Calculated properties

Within PBE, Na₂HF (Pnma) is found to have a total magnetic moment per atom of 0.0 μB per atom.
Within r²SCAN+U, VO2F (Pm) is found to have a total magnetic moment per atom of 0.0 μB per atom.